DFT results

Task: estimate the HSE06 (partly with r2SCAN force constants) + T-matrix and Boltzmann transport result for the point defect As_Ga in ZnInGaO4 (IGZO) (R3m, no. 160) (ordered structure, neutral charge state, defect concentration 1×10²⁰ cm⁻³) (remark: the same calculation in r2SCAN missed its lab check; the real, disordered material conducts heat much less well).
Answer: average phonon-defect scattering rate at 0.5 THz 0.065 ns⁻¹, average phonon-defect scattering rate at 1 THz 1.4 ns⁻¹, average phonon-defect scattering rate at 1.5 THz 16 ns⁻¹, average phonon-defect scattering rate at 2 THz 170 ns⁻¹, average phonon-defect scattering rate at 3 THz 59 ns⁻¹ and average phonon-defect scattering rate at 4 THz 65 ns⁻¹

Task: estimate the rev-vdW-DF2 result for the band of the bend of CH bonded to two C and Ru (mixed with the bend of NH bonded to C and Ru; the 3rd highest in wavenumber of 7 such; one mode per cell) at the reacting site after the step aniline → NHPh* + H* (aniline dissociates at a bond to H) on bare Ru(0001) (1.0 nm² cell) (remark: not checked against measurements; the product may have lower forms).
Answer: absolute IR intensity A per cell (E-field perpendicular to the surface) 0.0 km/mol

Q: What does one-shot HSE06 on r2SCAN+rVV10 orbitals and geometries give for an unsupported (112) nanosheet comprising 8 cationic layers of t-HfO2 (P42/nmc) (indices based on a 3.6 × 3.6 × 5.2 Å unit cell, -1.5% in-plane biaxial strain, no adsorbates) (remark: not checked against measurements)?
A: The parent-crystal energy at the film's strain, referenced to the bulk monoclinic P21/c phase at zero strain is 171.3 meV per cation.

Q: What does PBEsol ΔSCF on r2SCAN+rVV10 geometries give for an N atom (in C9H17N2Zr; bonded to 2 C and Zr, and to Mo of the surface) of reacted ZrCp(NMe2)3 (split into C9H17N2Zr (on Mo and O) and C2H6N (on Mo)) on half-monolayer (2×1) phase of O in triply coordinated sites on Mo(110) (adsorbate coverage of 0.89 per nm²) (remark: not checked against measurements; other products may be lower)?
A: The shift in nitrogen 1s binding energy from that of nitrogen bonded to 2 C and Zr in gaseous cyclopentadienyl tris(dimethylamino)zirconium, after addition of the adsorbate-free surface's work function is 0.77 eV.

Q: What does RPBE give for the (P_Si + v_Si) complex in B31 nickel monosilicide (in the most stable geometry along its diffusion pathway) (remark: a rival form or path lies close; not checked against measurements)?
A: The relaxation volume is -4.7 Å^3.

Task: estimate the ωB97X-D3(BJ) result for gaseous ZrF3(NMe2)⁻ (doublet, anion of: (dimethylamido)trifluorozirconium).
Answer: Hirshfeld spin density on the NMe2 ligand 0.05

Q: What does r2SCAN give for N on O's site in amorphous In-Ga-Zn oxide (In:Ga:Zn = 1:4:1) (charge +1, as N bonded to an O, with O bonded to Ga at 1.87 Å, Ga at 1.99 Å, and N bonded to Ga at 1.88 Å, Ga at 1.96 Å, Zn at 2.13 Å) (remark: a learned potential made the glass)?
A: The bond length d(O-N) is 1.493 Å, the highest harmonic vibrational frequency of the defect atoms (host fixed) is 873 cm⁻¹, the Bader partial charge on that oxygen is -0.93 e and the Bader partial charge on that nitrogen is -0.90 e.

Q: What does HSE06 give for the point defect Si_i in alpha-quartz silicon(IV) oxide (lowest formation energy configuration for each q) (remark: not checked against measurements)?
A: The lowest principal value of the force dipole tensor at defect charge q = +2, Fermi level at the top of the valence band (positive when it dilates the crystal) is -2.4 eV, the elastic dipole tensor, middle principal component, q = +2, E_F at VBM, positive if the defect expands the lattice is 2.9 eV and the largest principal value of the elastic dipole tensor in charge state +2 with the Fermi level at the VBM (positive for lattice expansion) is 9.9 eV.

Task: estimate the transition-state theory on optB88-vdW//r2SCAN+rVV10 result for MoCl5 adsorbed on a full inhibitor layer of 1,3-diisopropylimidazol-2-ylidene (bound by IiPr → IiPr*; 0.9 per nm²) on amorphous Al2O3 with 7.2 OH per nm² (1.11 nm² cell, gas at 10 Pa) (remark: not checked against measurements; one patch of a glass that a learned potential made; the slab has a lower form; with estimated vibrations).
Answer: log₁₀ of the equilibrium fractional surface coverage of the undissociated molecule at 400 °C, reactions excluded -0.1

Q: What does LAK on r2SCAN geometries give for a Ga atom (bonded to 4 O; 2.51 Å from the defect) at an O vacancy holding one H (charge +1; as H on metal; the missing O was bonded to 1 In and 2 Ga; nearest metals Ga at 2.1 Å, Ga at 2.5 Å, In at 3.1 Å, Ga at 3.2 Å and Ga at 3.6 Å) in amorphous In-Ga oxide (In:Ga = 2:1) (remark: such values missed their lab check; a learned potential made the glass)?
A: The ⁷¹Ga quadrupole coupling constant (C_Q) is -19.0 MHz.

Q: What does scalar-relativistic MP2 give for the isolated neutral Ar–Te diatomic system (lowest-energy electronic solution found, vs. two non-interacting atoms) (remark: not checked against measurements)?
A: The interaction potential at an internuclear distance of 0.4 Å is 3067.8 eV, the interaction potential at an internuclear distance of 0.45 Å is 2235.2 eV, the interaction potential at an internuclear distance of 0.5 Å is 1680.3 eV, the interaction potential at an internuclear distance of 0.6 Å is 993.9 eV, the interaction potential at an internuclear distance of 0.7 Å is 594.3 eV and the interaction potential at an internuclear distance of 0.8 Å is 375.1 eV.

Q: What does harmonic transition-state theory on rev-vdW-DF2 give for the dissociation of SiI3OC(CH3)(CHC(CH3)(O))* into acac* and SiI3* on Si-terminated IrSi(011) (b < a < c setting) (acac: acetylacetonate) (remark: this method missed its lab check on barriers; only an estimate, as no saddle converged; further bonds break past the saddle)?
A: The log10 of the reverse reaction rate per site in s⁻¹ at unit coverages and 300 °C is -3.2 and the reactive sticking coefficient at 300 °C (log10) is 0.0.

Task: estimate the r2SCAN result for cleavage through a sheet of In on Au sites in the (111) plane of Au (Fm-3m) (3.39 In per nm² or 1 per 4 primitive cells of the plane, neutral cell, cut between atomic planes 2.38 Å apart) (remark: this method missed its lab check).
Answer: change in relaxed work of separation per In atom (bulk-to-surface segregation energy, negative if embrittling) -0.59 eV and change in relaxed work of separation ΔW_sep/W_sep,0 relative to the pure crystal -17.9 %

Q: What does LAK on r2SCAN geometries give for an O atom (bonded to 2 In and 2 Ga; 2.81 Å from the defect) at an O vacancy holding two H (charge +2; as one H on metal and a hydroxyl; the missing O was bonded to 1 In and 2 Ga; nearest metals Ga at 1.6 Å, In at 2.1 Å, Ga at 2.7 Å, Ga at 3.0 Å and In at 3.2 Å) in amorphous In-Ga mixed oxide with a molar In-to-Ga ratio of 1:1 (remark: such values missed their lab check; a learned potential made the glass)?
A: The C_Q (e²qQ/h) of ¹⁷O is -3.18 MHz.

Task: estimate the r2SCAN+rVV10 result for the band of the bend of CH bonded to two C and Hf (the 4th highest in wavenumber of 5 such; 2 modes per cell) at the reacting site after the step N-H* + HfCp(NMe2)3 → N-Hf(C5H5)(NMe2)2* + HNMe2 on NH2/NH-terminated β-Si3N4(0001) (6.0 NH2 nm⁻², 6.0 NH nm⁻²) (1.5 nm² surface cell) (remark: such values missed their lab check in r2SCAN+rVV10; the product may have lower forms).
Answer: harmonic band position averaged over modes with intensities as weights 923 cm⁻¹ and harmonic vibrational frequency upon H-to-D isotopic substitution 739 cm⁻¹

Q: What does r2SCAN give for Si3Ge (P-4m2) with P on 2.08% of the Si sites (7.5×10²⁰ cm⁻³) (ordered alloy, periodic array of neutral dopants, site beside 4 Si, at the undoped r2SCAN lattice, site symmetry -42m) (remark: not checked against measurements; another form is close in energy, and other methods may prefer it)?
A: The shift of the Fermi level relative to the conduction band edge due to spin-orbit coupling (rigid-band undoped host, same electron count) is 0.000 eV.

Task: estimate the ωB97M-V//ωB97X-D3(BJ) result for the gas-phase ion-pair formation e⁻ + SbOBr3 → SbOBr2⁺ (rearranged) + Br⁻ + e⁻ (remark: not checked against measurements).
Answer: minimum energy thermochemically required for the reaction at 0 K 7.54 eV

Q: What does r2SCAN with HSE06 band edges give for interstitial As in MgAl2O4 spinel (Fd-3m) (in the growth that favours it most, with chemical potentials relative to the elements of 0 eV for As) (remark: a lower state may be missing; the guest may have taken a host atom's site; an unsure finite-size correction; not checked against measurements)?
A: The ΔE_f(q = -3) with the Fermi energy at the VBM is 25.66 eV.

Task: estimate the B2GP-PLYP-D3(BJ)//ωB97X-D3(BJ) result for gaseous LaCl3(C2H4) (name: trichloro(ethylene)lanthanum) (remark: not checked against measurements).
Answer: vertical ionization potential 10.70 eV, AIE 9.63 eV, E(neutral) − E(anion) with both at the neutral equilibrium geometry 0.83 eV, adiabatic electron affinity (EA_a) 1.76 eV and anion VDE 2.61 eV

Task: estimate the ωB97M-V//ωB97X-D3(BJ) result for the NbBr2 + O⁻ channel of DEA to gaseous NbOBr2 (remark: not checked against measurements).
Answer: minimum energy thermochemically required for the reaction at 0 K 5.77 eV

Task: estimate the PBE0-D3(BJ)/SMD//B3LYP-D4 result for OH⁻-mediated Si–O bond scission in aqueous Si(OH)3-OZr(OH)3 (a molecular model of zirconium silicate) (associative attack at 1 molar etchant, with 3 more water molecules included explicitly) (remark: this method missed its lab check; the metal has fewer neighbors than in many solids, so may react far more easily than its film; the metal may hold too few waters; forms with a further bridge, which can be much lower, were left out).
Answer: activation free energy at 25 °C (largest rise from the reactants or any earlier minimum) 83.1 kJ mol⁻¹ and log10 of the pseudo-first-order Eyring rate constant per bond in s⁻¹ at 25 °C and 1 mol/L etchant -1.8

Q: What does HSE06 ΔSCF give for an Al atom (bonded to 3 O at 1.82 to 1.98 Å and 1 Al at 2.77 Å; 1.4 Å from the defect's centre; 2.9 Å into the amorphous Al2O3 from the interface) at an O vacancy (charge 0; 3.1 Å into the amorphous Al2O3 from the interface) in a stack of amorphous Al2O3 with an amorphous ZrO2 overlayer (remark: atoms' shifts narrowly missed their lab check; one small model of the interface; includes a wider rearrangement of the stack; the frozen core made Al's shifts 12% off in test molecules)?
A: The Al 2p BE shift (reference: mean peak position inside the amorphous Al2O3, defect absent) is -0.98 eV.

Q: What does HSE06 on r2SCAN geometries give for an O atom (neighbours Zn at 1.95 Å (which has 4 O), Ga at 2.14 Å (5 O), In at 2.19 Å (6 O), In at 2.24 Å (6 O); H at 2.24 Å; 2.24 Å from the defect) at interstitial H (charge 0; as H on metal; nearest metals Zn at 1.7 Å, In at 2.6 Å, In at 2.7 Å, Zn at 3.0 Å and Ga at 3.0 Å) in amorphous phase of In-Ga-Zn-O with 3:1:2 cation stoichiometry (remark: a learned potential made the glass; the structure isn't a minimum in HSE06; this form is never the stable one in HSE06)?
A: The oxygen-17 isotropic hyperfine coupling (HFC) is -33.9 MHz, the principal ¹⁷O hyperfine coupling constant of smallest magnitude is -17.4 MHz, the principal value of A(¹⁷O) with the second-largest magnitude is -17.7 MHz and the principal ¹⁷O HFCC (largest in magnitude) is -66.5 MHz.

Task: estimate the RPBE on rescaled r2SCAN geometries result for a freestanding (110) thin film (t = 4.05 nm) of Cu (copper) (Fm-3m, no. 225) (32-layer slab).
Answer: density of states at the Fermi level 0.308 states/(eV atom)